Computed values

r2SCAN+rVV10 gives Mo_3/Si(100)-(2×1) with each dimer capped by one OH and one H, all OH groups lying along one side of the row (lowest form found, including any reaction with the surface) (remark: this method missed its lab check; may include a change of the surface itself; an atom lies within the surface; includes the cost of raising sunken adatoms to the surface; it reacts with the surface, and a lower structure may well be missing) a binding energy per atom against isolated adatoms (positive if bound) of 0.25 eV.
DFT (PBEsol) predicts that Ta 3-atom cluster supported on TiN(111) with a complete F layer occupying the next layer of N sites (lowest form found, including any reaction with the surface) (remark: the same calculation in r2SCAN+rVV10 missed its lab check; it reacts with the surface, and a lower structure may well be missing; an idealized termination) has a binding energy per atom against isolated adatoms (positive if bound) of 1.75 eV, an energy per atom relative to the bulk metal of 2.50 eV and a binding energy per atom against free atoms (positive if bound) of 6.43 eV.